Relaxed structures from a DFT study of these cases:
- an O vacancy near the interface of amorphous SiO2 on amorphous InGaZnO4 (model 2)
- an O vacancy with added 2 H near the interface of amorphous SiO2 on amorphous InGaZnO4 (model 2)

They can include metastable forms and reference structures, such as a clean host or a free molecule. Learned potentials proposed many of the starting structures, and made any amorphous part.

A periodic cell (Ga20H2In20O149Si35Zn20), relaxed in r2SCAN:
246
Lattice="11 0 0 0 11 0 0 0 26.7144" pbc="T T T"
In 8.394 5.846 0.125
In 10.991 9.045 0.092
O 3.476 9.077 0.09
O 7.005 1.486 0.157
Zn 9.032 1.176 0.252
Zn 10.718 3.538 0.618
O 7.24 3.991 0.561
O 6.643 6.939 0.751
O 6.792 9.519 0.915
Zn 5.93 0.235 1.041
O 9.735 10.557 1.016
Ga 2.549 10.523 1.102
Zn 2.662 7.575 1.227
O 9.715 7.813 1.305
Zn 2.331 2.558 1.731
O 3.952 6.269 1.718
O 4.241 0.02 1.789
O 9.556 2.423 1.816
O 1.456 9.176 1.823
O 1.009 4.08 2.011
O 9.074 5.345 2.116
O 1.625 0.846 2.15
In 8.472 9.248 2.285
Zn 10.695 6.572 2.38
Zn 10.557 0.719 2.476
In 7.901 3.457 2.591
In 5.714 6.676 2.63
O 3.538 3.337 2.936
O 1.48 6.841 2.939
In 2.832 5.254 3.192
O 6.631 1.969 3.299
O 7.473 7.649 3.475
Ga 4.583 10.252 3.465
O 8.957 10.808 3.583
O 6.762 5.079 3.668
Ga 1.637 8.58 3.652
O 3.545 8.754 3.728
O 6.389 10.201 3.743
In 0.037 3.592 3.782
Zn 4.852 2.391 3.94
Ga 8.491 5.989 3.872
Zn 1.926 0.791 4.231
O 0.187 1.627 4.261
O 3.864 0.637 4.449
O 9.136 4.07 4.428
O 10.066 6.743 4.448
Ga 7.367 0.687 4.455
O 4.46 6.272 4.469
O 0.927 10.002 4.628
O 1.549 4.618 5
Zn 6.915 8.703 5.125
Zn 10.104 0.108 5.192
Ga 5.766 5.151 5.36
O 4.63 3.615 5.498
Ga 3.741 7.761 5.483
O 1.796 7.764 5.554
O 8.646 1.345 5.677
Ga 2.817 3.588 5.975
O 5.074 9.061 5.96
In 0.235 6.339 6.14
O 6.178 1.018 6.193
O 6.733 6.758 6.191
O 8.29 9.565 6.178
O 2.451 1.782 6.325
In 9.04 3.246 6.448
In 4.291 0.138 6.483
O 7.025 4.254 6.483
Ga 1.095 9.451 6.479
O 0.018 10.949 6.952
O 4.017 6.829 7.093
O 9.575 5.283 7.17
O 2.718 9.871 7.23
Zn 7.813 0.405 7.317
Zn 6.1 2.714 7.317
Ga 0.957 1.436 7.45
O 10.95 2.973 7.351
Ga 7.773 5.797 7.422
Zn 5.657 7.824 7.488
O 10.842 8.297 7.458
O 2.962 4.256 7.635
Ga 9.039 8.853 7.662
O 7.991 2.323 8.137
O 1.086 6.132 8.171
Ga 3.001 5.982 8.322
O 4.65 0.436 8.546
O 8.291 7.386 8.541
Zn 0.181 4.418 8.632
Zn 3.164 2.745 8.824
O 8.357 10.165 8.829
O 5.175 3.085 9.042
O 1.813 1.283 9.104
In 3.614 9.663 9.111
O 7.235 5.199 9.153
Ga 0.608 7.753 9.249
O 5.461 8.6 9.162
O 2.558 7.758 9.559
Ga 8.569 2.71 9.832
O 1.62 3.737 9.847
O 4.126 5.679 9.853
O 10.041 1.615 10.044
Ga 5.684 4.634 10.004
Ga 8.736 6.136 9.997
O 0.377 9.482 10.022
Zn 9.831 10.682 10.045
O 9.519 4.361 10.301
In 5.209 1.29 10.36
In 7.052 8.947 10.395
Ga 0.789 2.025 10.524
O 10.423 6.971 10.475
O 7.259 2.008 10.929
O 3.458 10.591 10.983
Ga 3.572 7.046 11.074
O 3.924 2.719 11.441
Ga 2.571 3.993 11.432
O 6.04 10.597 11.425
O 7.935 7.011 11.458
O 8.696 9.789 11.537
In 1.559 9.985 11.647
O 6.131 4.685 11.788
O 5.205 7.889 11.792
O 0.676 0.802 11.957
Zn 10.441 4.512 12.049
O 0.964 3.336 12.141
O 2.751 5.67 12.176
In 9.669 8.067 12.3
O 2.704 8.251 12.282
In 7.621 0.565 12.414
H 5.401 7.407 12.629
In 4.377 9.766 12.724
Zn 5.236 3.289 12.849
O 10.787 6.211 13.095
In 7.361 5.757 13.175
Zn 1.609 6.99 13.284
O 0.335 8.98 13.37
O 6.17 1.755 13.586
In 0.496 1.966 13.673
O 9.87 3.431 13.72
O 2.477 10.478 13.737
O 9.148 0.646 13.76
H 10.505 6.076 14.015
In 3.854 5.023 14.148
O 5.601 6.669 14.143
O 8.505 7.619 14.064
O 5.596 10.343 14.275
Si 1.219 9.83 14.48
O 2.035 2.828 14.713
Si 8.851 4.191 14.724
Si 5.634 0.846 14.848
O 0.259 0.067 15.035
O 2.431 6.481 15.054
Si 9.596 0.067 15.177
O 4.209 1.401 15.371
O 7.849 3.223 15.545
Si 5.49 7.322 15.636
Si 8.351 8.188 15.562
O 9.009 9.656 15.624
O 4.188 8.282 15.72
O 1.578 8.88 15.733
Si 3.087 2.447 15.845
O 9.751 4.989 15.868
O 6.795 8.16 16.023
O 6.682 0.971 16.107
Si 2.689 7.747 16.067
O 9.315 1.15 16.333
O 3.862 3.852 16.273
Si 7.912 1.927 16.529
O 5.207 6.057 16.648
O 9.092 7.322 16.705
O 2.347 1.9 17.144
Si 9.391 5.836 17.231
Si 4.671 4.714 17.384
O 2.623 7.489 17.654
O 5.882 3.871 17.988
O 8.148 5.124 17.981
O 7.962 2.435 18.06
O 10.561 5.986 18.324
O 0.409 0.747 18.382
Si 1.691 1.748 18.578
Si 7.375 3.841 18.599
O 3.654 4.976 18.587
O 1.235 3.166 19.216
Si 2.565 7.897 19.224
O 9.78 9.69 19.369
O 2.992 9.431 19.476
Si 10.719 0.002 19.637
O 2.797 1.062 19.553
Si 10.875 6.5 19.837
O 1.082 7.563 19.75
Si 3.807 5.427 20.138
O 3.556 7.014 20.134
O 7.402 3.853 20.208
O 9.813 1.084 20.441
Si 2.546 10.695 20.39
O 9.694 7.355 20.567
O 0.956 10.564 20.605
Si 1.275 3.906 20.662
O 0.225 5.149 20.672
O 5.28 5.237 20.699
Si 9.26 8.912 20.735
O 2.736 4.549 20.962
O 7.671 8.974 21.085
Si 6.478 4.441 21.41
O 1 2.757 21.77
O 3.256 10.81 21.817
Si 9.344 0.544 21.898
O 9.815 9.939 21.93
O 7.724 0.49 21.988
O 5.825 3.232 22.26
O 7.291 5.474 22.313
O 5.585 9.856 22.321
Si 7.177 9.97 22.299
O 10.018 1.495 23.01
Si 4.353 10.661 22.979
Si 0.456 2.236 23.196
O 9.59 4.984 23.417
O 8.798 7.4 23.41
O 4.921 1.08 23.499
Si 8.234 5.876 23.563
Si 5.308 2.635 23.653
O 7.773 9.702 23.787
O 1.383 1.207 24.052
O 3.942 3.36 24.202
O 0.473 3.49 24.196
O 3.737 9.857 24.232
O 0.928 6.008 24.287
Si 8.838 8.656 24.435
Si 10.763 4.894 24.501
O 6.472 2.879 24.765
O 3.227 7.316 24.81
O 10.271 9.181 24.878
O 7.539 5.639 24.97
Si 3.958 8.681 25.321
Si 2.045 6.37 25.403
O 5.56 8.428 25.437
Si 1.195 1.273 25.677
Si 3.458 3.524 25.737
O 8.129 8.16 25.835
O 2.734 4.953 25.934
O 10.216 4.917 26.049
O 10.778 1.857 26.197
O 2.381 2.357 26.267
O 1.502 10.812 26.283
Si 6.381 2.949 26.389
O 1.295 7.158 26.598
Si 6.689 8.289 26.563
O 4.766 3.191 26.68

A periodic cell (Ga20In20O149Si35Zn20, charge -1, net moment 1 μB), relaxed in HSE06:
244
Lattice="11 0 0 0 11 0 0 0 26.7144" pbc="T T T"
O 3.479 9.099 0.027
O 6.953 1.423 0.13
In 8.326 5.748 0.092
In 0 9.035 0.094
Zn 9.004 1.138 0.221
O 7.207 3.926 0.547
Zn 10.662 3.517 0.626
O 6.646 6.905 0.718
O 6.808 9.471 0.913
Zn 5.903 0.155 1.026
O 9.743 10.544 0.991
Ga 2.542 10.531 1.094
Zn 2.694 7.583 1.202
O 9.768 7.839 1.341
Zn 2.273 2.59 1.734
O 3.989 6.302 1.736
O 9.475 2.383 1.753
O 1.491 9.162 1.801
O 4.226 10.985 1.806
O 0.924 4.063 2.026
O 1.613 0.854 2.129
O 9.036 5.334 2.07
Zn 10.72 6.522 2.349
In 8.506 9.242 2.274
Zn 10.516 0.75 2.477
In 7.898 3.441 2.606
In 5.745 6.686 2.631
O 3.538 3.384 2.855
O 1.513 6.821 2.908
In 2.891 5.287 3.234
O 6.609 2.002 3.34
O 7.489 7.652 3.442
Ga 4.563 10.266 3.508
O 8.923 10.838 3.537
Ga 1.657 8.547 3.642
O 6.775 5.091 3.663
O 3.546 8.763 3.749
Ga 8.504 5.982 3.84
O 6.368 10.234 3.755
Zn 4.799 2.412 3.915
In 0.075 3.603 3.857
Zn 1.883 0.743 4.204
O 0.171 1.623 4.25
O 9.138 4.034 4.394
O 10.107 6.663 4.403
O 3.829 0.652 4.476
Ga 7.346 0.705 4.463
O 4.47 6.3 4.469
O 0.915 9.963 4.591
O 1.58 4.616 5.009
Zn 6.931 8.709 5.112
Zn 10.03 0.011 5.199
O 4.593 3.667 5.425
Ga 5.768 5.155 5.355
O 1.807 7.749 5.536
Ga 3.755 7.777 5.513
O 8.629 1.35 5.68
O 5.097 9.081 5.948
Ga 2.833 3.623 6.025
O 8.435 9.486 6.027
In 0.216 6.367 6.166
O 6.706 6.737 6.157
O 6.17 1.026 6.277
O 2.469 1.829 6.395
In 4.287 0.155 6.518
In 9.037 3.258 6.451
O 7.002 4.235 6.49
Ga 1.119 9.45 6.455
O 0.066 10.958 6.884
O 9.546 5.285 7.083
O 4.026 6.87 7.129
O 2.748 9.84 7.215
Zn 7.859 0.467 7.343
Ga 0.936 1.448 7.449
Zn 6.139 2.727 7.435
O 10.932 2.987 7.377
Ga 7.758 5.795 7.394
O 10.872 8.296 7.424
Zn 5.689 7.848 7.496
Ga 9.04 8.842 7.613
O 3.063 4.277 7.674
O 8.029 2.37 8.178
O 1.092 6.102 8.151
Ga 3.014 6.009 8.367
O 8.264 7.365 8.429
O 4.463 0.55 8.591
Zn 0.202 4.409 8.706
O 8.482 10.233 8.673
Zn 3.167 2.669 8.784
O 1.724 1.269 9.115
O 5.188 3.085 9.143
O 5.531 8.782 9.091
In 3.597 9.643 9.133
O 7.199 5.224 9.153
Ga 0.62 7.774 9.224
O 2.555 7.732 9.557
Ga 8.585 2.717 9.891
O 1.702 3.7 9.863
O 4.134 5.719 9.907
Ga 8.721 6.158 9.94
Ga 5.674 4.67 10.049
O 0.407 9.498 10.017
Zn 9.795 10.607 10.029
O 9.992 1.57 10.196
O 9.539 4.369 10.256
O 10.345 7.03 10.319
In 5.159 1.243 10.412
Ga 0.765 1.999 10.56
In 6.788 8.764 10.708
O 7.234 2.054 10.993
O 3.447 10.496 11.021
Ga 3.614 7.068 11.17
O 7.9 6.963 11.435
Ga 2.594 3.919 11.473
O 8.608 9.7 11.489
O 6.005 10.642 11.512
O 3.963 2.669 11.572
In 1.541 9.943 11.68
O 5.133 7.955 11.819
O 6.083 4.751 11.867
O 0.812 0.83 12.022
O 0.928 3.364 12.116
Zn 10.451 4.63 12.087
O 2.884 5.545 12.298
In 9.666 8.011 12.296
O 2.542 8.124 12.312
In 7.672 0.527 12.377
Zn 5.497 3.163 12.718
In 4.356 9.666 12.8
O 10.661 6.293 12.968
In 7.358 5.863 13.238
Zn 1.423 6.849 13.281
O 0.245 9.109 13.359
O 6.253 1.711 13.646
O 9.156 0.582 13.74
In 0.534 2.03 13.683
O 9.892 3.415 13.752
O 2.511 10.402 13.776
O 8.314 7.748 14.02
In 3.889 5.165 14.142
O 5.582 6.472 14.417
O 5.529 10.34 14.355
Si 1.196 9.831 14.473
O 2.154 2.917 14.631
Si 8.9 4.23 14.733
Si 5.658 0.832 14.893
O 0.29 0.109 15.054
O 2.421 6.46 15.051
Si 9.623 0.06 15.164
O 4.266 1.478 15.418
O 7.856 3.248 15.523
Si 8.297 8.228 15.551
O 1.519 8.848 15.716
O 9.043 9.656 15.661
Si 3.158 2.556 15.807
Si 5.473 7.328 15.8
O 4.149 8.259 15.772
O 9.778 4.912 15.955
O 6.706 0.977 16.149
Si 2.635 7.73 16.051
O 6.758 8.23 16.085
O 3.971 3.987 16.172
O 9.331 1.168 16.295
Si 7.941 1.956 16.5
O 9.035 7.28 16.627
O 5.22 6.189 16.952
O 2.373 2.11 17.12
Si 9.393 5.841 17.226
Si 4.708 4.742 17.428
O 2.533 7.451 17.636
O 8.017 2.459 18.037
O 5.916 3.856 17.965
O 8.174 5.153 18.047
O 0.463 0.804 18.332
O 10.568 6.074 18.305
Si 1.74 1.806 18.54
Si 7.406 3.842 18.59
O 3.645 4.836 18.619
Si 2.576 7.877 19.191
O 1.264 3.174 19.253
O 9.834 9.735 19.319
O 2.861 1.054 19.449
O 3.007 9.414 19.419
Si 10.766 0.052 19.581
Si 10.885 6.523 19.826
O 1.135 7.536 19.815
O 3.626 6.999 20.035
Si 3.806 5.407 20.129
O 7.39 3.817 20.2
Si 2.594 10.703 20.308
O 9.851 1.118 20.395
O 9.725 7.406 20.546
O 1.004 10.616 20.543
O 0.179 5.149 20.646
Si 1.262 3.94 20.677
O 5.267 5.205 20.712
Si 9.305 8.961 20.68
O 2.696 4.628 20.994
O 7.718 9.017 21.027
Si 6.479 4.416 21.397
O 3.316 10.805 21.729
Si 9.375 0.575 21.846
O 1.011 2.796 21.788
O 7.759 0.508 21.947
O 9.858 9.979 21.875
O 5.836 3.214 22.259
O 7.304 5.456 22.28
O 5.638 9.861 22.278
Si 7.228 9.986 22.259
Si 4.384 10.641 22.917
O 10.021 1.521 22.971
Si 0.454 2.253 23.195
O 9.592 4.988 23.412
O 8.783 7.39 23.388
O 4.92 1.059 23.463
Si 8.23 5.867 23.536
Si 5.304 2.61 23.639
O 7.827 9.71 23.742
O 1.367 1.211 24.041
O 3.763 9.813 24.146
O 3.937 3.329 24.18
O 0.458 3.492 24.207
O 0.927 5.997 24.286
Si 8.851 8.639 24.417
Si 10.754 4.898 24.506
O 6.459 2.839 24.757
O 3.241 7.305 24.773
O 7.514 5.621 24.927
O 10.286 9.133 24.874
Si 3.97 8.673 25.277
Si 2.063 6.365 25.38
O 5.57 8.421 25.423
Si 1.179 1.277 25.666
Si 3.449 3.507 25.711
O 8.131 8.149 25.808
O 2.762 4.952 25.898
O 10.189 4.915 26.041
O 10.758 1.848 26.172
O 2.353 2.371 26.243
O 1.503 10.824 26.269
Si 6.35 2.887 26.379
Si 6.701 8.26 26.546
O 1.328 7.152 26.575
O 4.744 3.152 26.652

A periodic cell (Ga20In20O149Si35Zn20, charge -2), relaxed in HSE06:
244
Lattice="11 0 0 0 11 0 0 0 26.7144" pbc="T T T"
O 6.976 1.414 0.131
In 8.344 5.739 0.088
In 0.023 9.043 0.108
O 3.503 9.083 0.067
Zn 9.033 1.141 0.228
O 7.231 3.917 0.534
Zn 10.694 3.519 0.632
O 6.661 6.894 0.72
O 6.842 9.469 0.911
O 9.769 10.548 0.993
Zn 5.949 0.161 1.079
Ga 2.564 10.538 1.123
Zn 2.702 7.578 1.224
O 9.79 7.848 1.347
O 9.499 2.387 1.744
O 4.005 6.288 1.724
Zn 2.307 2.578 1.767
O 1.498 9.17 1.812
O 4.255 10.987 1.818
O 0.962 4.062 2.026
O 9.062 5.332 2.054
O 1.647 0.853 2.157
In 8.529 9.244 2.287
Zn 10.74 6.537 2.36
Zn 10.555 0.75 2.488
In 7.918 3.434 2.601
In 5.758 6.677 2.628
O 3.585 3.384 2.86
O 1.539 6.833 2.905
In 2.907 5.282 3.229
O 6.632 1.986 3.326
O 7.509 7.64 3.431
Ga 4.592 10.257 3.518
O 8.95 10.842 3.532
O 6.791 5.082 3.645
Ga 1.678 8.562 3.656
O 3.572 8.754 3.735
O 6.403 10.222 3.736
Ga 8.524 5.975 3.829
Zn 4.829 2.399 3.938
In 0.101 3.614 3.859
O 0.171 1.634 4.232
Zn 1.912 0.798 4.324
O 9.156 4.044 4.372
O 10.13 6.663 4.387
O 3.885 0.639 4.5
Ga 7.371 0.699 4.471
O 4.491 6.293 4.453
O 0.949 9.982 4.609
O 1.611 4.63 4.989
Zn 6.968 8.692 5.114
Zn 10.047 10.993 5.209
Ga 5.785 5.156 5.346
O 4.615 3.661 5.444
O 1.835 7.756 5.527
Ga 3.777 7.767 5.506
O 8.667 1.357 5.668
O 5.128 9.066 5.931
Ga 2.84 3.616 6.022
O 8.495 9.472 5.986
O 6.723 6.745 6.134
O 6.219 1.019 6.247
In 0.237 6.39 6.165
O 2.409 1.823 6.27
In 9.067 3.272 6.431
In 4.362 0.108 6.534
O 7.034 4.246 6.454
Ga 1.149 9.472 6.475
O 0.094 10.979 6.894
O 9.567 5.306 7.045
O 4.051 6.837 7.103
O 2.787 9.835 7.221
Zn 7.904 0.513 7.356
Ga 0.956 1.482 7.45
Zn 6.157 2.745 7.397
O 10.959 3.022 7.35
Ga 7.785 5.811 7.373
O 10.901 8.31 7.411
Zn 5.701 7.824 7.503
Ga 9.068 8.858 7.598
O 3.047 4.262 7.673
O 8.054 2.404 8.14
O 1.11 6.115 8.138
Ga 3.033 6.006 8.363
O 8.284 7.384 8.398
O 4.532 0.537 8.585
O 8.514 10.251 8.647
Zn 0.194 4.432 8.711
Zn 3.204 2.734 8.877
O 1.79 1.312 9.09
O 5.227 3.101 9.092
O 7.221 5.248 9.112
O 5.55 8.797 9.066
Ga 0.636 7.786 9.228
In 3.619 9.667 9.162
O 2.57 7.738 9.544
Ga 8.627 2.721 9.858
O 1.665 3.731 9.87
O 4.176 5.731 9.87
Ga 8.723 6.175 9.931
Ga 5.708 4.668 10.036
O 0.426 9.515 9.995
Zn 9.804 10.62 10.039
O 10.054 1.585 10.081
O 9.553 4.382 10.231
O 10.346 7.044 10.302
In 5.229 1.288 10.405
Ga 0.796 2.014 10.547
In 6.784 8.777 10.707
O 7.302 1.967 10.897
O 3.422 10.524 11.027
Ga 3.594 7.071 11.154
O 3.927 2.696 11.443
O 7.894 6.98 11.419
Ga 2.568 3.963 11.483
O 8.614 9.716 11.484
O 5.993 10.637 11.498
In 1.522 9.956 11.694
O 6.182 4.652 11.804
O 5.122 7.96 11.775
O 0.743 0.828 11.997
O 0.926 3.356 12.136
Zn 10.457 4.642 12.086
O 2.792 5.631 12.196
In 9.645 8.013 12.318
O 2.558 8.178 12.322
In 7.641 0.54 12.387
In 4.325 9.654 12.788
Zn 5.239 3.283 12.874
O 10.667 6.309 12.957
In 7.282 5.86 13.209
Zn 1.447 6.845 13.266
O 0.217 9.119 13.361
O 6.189 1.728 13.564
O 9.147 0.603 13.747
In 0.436 2.009 13.672
O 9.823 3.437 13.702
O 2.465 10.425 13.79
O 8.286 7.76 14.023
In 3.911 5.098 14.114
O 5.501 10.354 14.328
O 5.565 6.583 14.352
Si 1.163 9.829 14.488
Si 8.844 4.259 14.693
Si 5.607 0.865 14.828
O 1.942 2.83 14.778
O 2.438 6.462 15.035
O 0.242 0.08 15.092
Si 9.582 0.061 15.18
O 4.208 1.509 15.325
O 7.816 3.265 15.494
Si 8.259 8.229 15.554
O 1.494 8.832 15.72
O 8.97 9.673 15.672
Si 3.071 2.511 15.835
Si 5.44 7.338 15.772
O 4.129 8.292 15.803
O 9.735 4.916 15.928
Si 2.625 7.722 16.043
O 6.646 1.014 16.098
O 6.736 8.209 16.129
O 9.276 1.177 16.3
O 3.814 3.933 16.283
Si 7.885 1.976 16.469
O 9.039 7.298 16.622
O 5.15 6.15 16.876
O 2.434 1.926 17.184
Si 9.353 5.841 17.198
Si 4.621 4.735 17.429
O 2.517 7.438 17.638
O 7.951 2.478 18.012
O 5.847 3.871 17.977
O 8.112 5.173 18.007
O 10.515 6.038 18.305
O 0.446 0.772 18.387
Si 1.74 1.758 18.585
Si 7.346 3.865 18.559
O 3.618 4.888 18.669
O 1.276 3.162 19.244
Si 2.536 7.867 19.187
O 2.954 9.408 19.422
O 9.8 9.71 19.354
Si 10.739 0.019 19.622
O 2.821 1.044 19.572
Si 10.849 6.497 19.815
O 1.085 7.523 19.792
O 3.569 7.021 20.092
O 7.354 3.852 20.174
Si 3.779 5.432 20.176
O 9.823 1.088 20.432
Si 2.551 10.661 20.363
O 0.166 5.126 20.636
O 9.693 7.373 20.56
O 0.962 10.567 20.599
Si 1.255 3.923 20.672
Si 9.277 8.928 20.709
O 5.238 5.247 20.777
O 2.677 4.62 21.029
O 7.691 8.991 21.063
Si 6.472 4.436 21.395
O 0.987 2.77 21.776
O 3.277 10.717 21.784
Si 9.361 0.546 21.885
O 9.827 9.945 21.911
O 7.745 0.487 21.993
O 5.854 3.22 22.259
O 7.328 5.457 22.274
O 5.627 9.84 22.322
Si 7.216 9.963 22.297
Si 4.372 10.626 22.95
O 10.025 1.492 23.002
Si 0.459 2.235 23.198
O 4.901 1.068 23.436
O 9.618 4.985 23.406
O 8.808 7.384 23.395
Si 8.253 5.858 23.532
Si 5.312 2.609 23.632
O 7.819 9.686 23.779
O 1.385 1.202 24.041
O 3.957 3.342 24.182
O 0.478 3.485 24.196
O 3.777 9.834 24.213
O 0.953 5.992 24.289
Si 8.869 8.626 24.433
Si 10.779 4.891 24.502
O 6.472 2.811 24.751
O 3.26 7.309 24.789
O 7.535 5.602 24.919
O 10.299 9.133 24.886
Si 3.99 8.669 25.315
Si 2.081 6.364 25.39
O 5.59 8.413 25.437
Si 1.208 1.274 25.671
Si 3.47 3.508 25.715
O 8.155 8.116 25.818
O 2.781 4.951 25.905
O 10.212 4.907 26.034
O 10.788 1.848 26.171
O 2.379 2.368 26.238
O 1.537 10.824 26.28
Si 6.371 2.874 26.375
O 4.768 3.15 26.65
O 1.341 7.152 26.58
Si 6.725 8.252 26.557

A periodic cell (Ga20In20O150Si35Zn20), relaxed in r2SCAN:
245
Lattice="11 0 0 0 11 0 0 0 26.7144" pbc="T T T"
O 3.445 9.107 0.028
In 8.396 5.888 0.143
In 10.984 9.038 0.057
Zn 9.019 1.169 0.241
O 6.996 1.509 0.162
Zn 10.686 3.544 0.62
O 7.221 4.022 0.571
O 6.633 6.984 0.728
O 6.776 9.554 0.909
O 9.733 10.543 0.994
Zn 5.927 0.276 1.08
Ga 2.533 10.531 1.08
Zn 2.667 7.588 1.202
O 9.694 7.783 1.256
Zn 2.294 2.563 1.716
O 3.948 6.282 1.704
O 4.223 0.014 1.784
O 9.533 2.409 1.8
O 1.457 9.168 1.802
O 0.978 4.079 2.016
O 1.609 0.844 2.138
O 9.071 5.338 2.12
In 8.466 9.241 2.258
Zn 10.69 6.562 2.361
Zn 10.549 0.717 2.461
In 7.888 3.446 2.585
In 5.708 6.677 2.616
O 3.546 3.347 2.86
O 1.472 6.83 2.92
In 2.839 5.253 3.191
O 6.613 1.946 3.281
O 7.473 7.641 3.454
Ga 4.567 10.245 3.46
O 6.751 5.065 3.646
Ga 1.648 8.568 3.637
O 8.949 10.803 3.563
O 3.552 8.739 3.718
O 6.375 10.196 3.737
In 0.035 3.598 3.804
Zn 4.817 2.373 3.899
Ga 8.48 5.976 3.872
Zn 1.92 0.792 4.231
O 0.177 1.624 4.246
Ga 7.357 0.673 4.446
O 9.121 4.055 4.432
O 10.06 6.726 4.441
O 3.858 0.624 4.456
O 4.442 6.259 4.463
O 0.924 9.997 4.604
O 1.557 4.61 5.019
Zn 6.892 8.69 5.094
Zn 10.106 0.109 5.174
Ga 5.75 5.098 5.33
O 4.594 3.606 5.425
Ga 3.741 7.74 5.496
O 1.803 7.757 5.521
O 8.631 1.325 5.673
Ga 2.824 3.581 6.016
O 5.084 9.031 5.968
In 0.252 6.319 6.109
O 6.708 6.68 6.122
O 8.274 9.558 6.135
O 6.173 0.999 6.226
O 2.447 1.772 6.313
Ga 1.095 9.454 6.45
In 4.276 0.13 6.508
In 9.043 3.212 6.456
O 7.001 4.173 6.484
O 0.028 10.957 6.936
O 4 6.843 7.136
O 9.551 5.253 7.179
O 2.715 9.825 7.224
Zn 7.82 0.368 7.303
O 10.965 2.985 7.318
Zn 6.156 2.644 7.409
Ga 7.727 5.732 7.383
O 10.845 8.287 7.396
Ga 0.964 1.445 7.459
Zn 5.697 7.771 7.467
Ga 9.044 8.799 7.58
O 3.115 4.241 7.667
O 1.1 6.125 8.097
O 8.043 2.271 8.202
Ga 2.992 5.97 8.364
O 8.213 7.357 8.397
O 4.691 0.274 8.571
Zn 0.075 4.459 8.629
O 8.418 10.12 8.788
Zn 3.17 2.787 8.926
O 1.848 1.311 9.092
O 5.26 2.957 9.131
O 7.16 5.191 9.147
In 3.635 9.502 9.085
Ga 0.643 7.749 9.183
O 5.474 8.452 9.192
O 2.585 7.646 9.606
O 1.526 3.834 9.795
Ga 8.691 2.699 9.867
Ga 8.717 6.138 9.886
O 0.522 9.502 9.935
O 10.141 1.572 10.017
Ga 5.642 4.56 10.021
O 4.009 5.539 9.978
Zn 9.937 10.641 9.973
O 9.533 4.391 10.272
O 10.337 7.051 10.268
In 7.126 9.001 10.26
In 4.937 1.151 10.445
Ga 0.864 2.053 10.535
O 3.53 10.424 11.011
O 7.547 2.209 11.233
O 3.598 2.565 11.176
Ga 3.672 6.994 11.213
O 7.879 7.138 11.232
Ga 2.575 4.058 11.327
O 6.11 10.619 11.35
O 8.801 9.777 11.487
In 1.588 9.943 11.655
O 5.921 4.734 11.838
O 0.82 0.821 11.98
O 5.224 7.76 12.002
O 0.977 3.391 12.103
Zn 10.448 4.607 12.112
In 9.655 7.969 12.254
O 2.636 8.133 12.319
In 7.695 0.434 12.4
O 2.922 5.516 12.407
Zn 6.937 3.365 12.73
In 6.713 6.427 12.849
In 4.431 9.59 12.778
O 10.685 6.291 12.941
Zn 1.364 7.022 13.286
O 0.329 9.049 13.367
O 6.298 1.774 13.615
In 0.71 2.026 13.652
O 7.994 4.783 13.698
O 9.091 0.643 13.828
O 2.552 10.433 13.768
O 10.115 3.34 13.887
O 8.189 7.681 13.893
O 5.649 10.375 14.235
In 3.487 5.096 14.328
O 2.443 3.113 14.547
O 5.298 6.241 14.511
Si 1.232 9.867 14.472
Si 5.746 0.86 14.84
Si 9.013 4.098 14.782
O 0.299 0.147 14.99
Si 9.623 0.009 15.173
O 2.18 6.505 15.153
O 4.318 1.414 15.422
Si 8.212 8.163 15.437
O 9.078 9.531 15.503
O 8.042 3.118 15.643
Si 3.301 2.561 15.813
Si 5.362 7.257 15.807
O 4.059 8.217 15.762
O 1.498 8.961 15.784
O 9.807 4.981 15.91
O 6.639 8.208 15.872
O 6.73 0.933 16.15
O 4.138 3.996 16.15
Si 2.534 7.774 16.126
O 9.339 0.941 16.454
Si 8.001 1.827 16.605
O 8.842 7.228 16.587
O 2.346 2.167 17.023
O 5.254 6.233 17.071
Si 9.389 5.853 17.209
Si 4.802 4.747 17.485
O 2.489 7.491 17.701
O 5.996 3.842 18
O 8.02 2.34 18.141
O 8.293 5.043 18.087
O 10.577 6.225 18.242
O 0.481 0.815 18.282
Si 1.753 1.821 18.481
O 3.664 4.783 18.607
Si 7.48 3.772 18.657
O 1.275 3.183 19.202
Si 2.578 7.896 19.266
O 9.858 9.752 19.297
O 2.898 1.063 19.355
O 3.039 9.422 19.5
Si 10.776 0.085 19.55
Si 10.87 6.562 19.808
O 1.142 7.551 19.899
O 3.651 6.974 20.026
Si 3.807 5.379 20.124
O 7.438 3.801 20.264
Si 2.616 10.765 20.308
O 9.856 1.153 20.358
O 9.696 7.427 20.529
O 1.023 10.688 20.523
Si 1.233 3.944 20.637
O 0.134 5.141 20.562
O 5.272 5.152 20.688
Si 9.294 8.992 20.662
O 2.663 4.637 20.973
O 7.702 9.059 20.996
Si 6.48 4.399 21.432
O 3.323 10.951 21.732
Si 9.363 0.612 21.812
O 0.985 2.803 21.752
O 9.855 10.015 21.849
O 7.744 0.552 21.893
Si 7.201 10.034 22.224
O 5.821 3.188 22.27
O 7.25 5.459 22.34
O 5.608 9.906 22.253
Si 4.37 10.687 22.931
O 10.004 1.548 22.951
Si 0.442 2.272 23.177
O 9.575 5.024 23.416
O 8.738 7.432 23.375
O 4.943 1.062 23.557
Si 8.21 5.902 23.568
Si 5.31 2.626 23.678
O 7.808 9.771 23.708
O 1.356 1.229 24.029
O 3.709 9.821 24.117
O 3.934 3.351 24.198
O 0.452 3.515 24.186
O 0.918 6.023 24.274
Si 8.821 8.694 24.393
Si 10.746 4.919 24.501
O 6.475 2.911 24.775
O 3.232 7.311 24.784
O 10.272 9.172 24.835
O 7.54 5.681 24.989
Si 3.94 8.699 25.267
Si 2.044 6.377 25.383
O 5.546 8.48 25.407
Si 1.171 1.287 25.657
Si 3.446 3.527 25.732
O 8.102 8.243 25.798
O 2.725 4.959 25.918
O 10.207 4.935 26.05
O 10.753 1.87 26.177
O 2.36 2.365 26.25
O 1.477 10.826 26.261
Si 6.373 2.973 26.399
Si 6.67 8.337 26.541
O 1.297 7.17 26.576
O 4.753 3.196 26.675
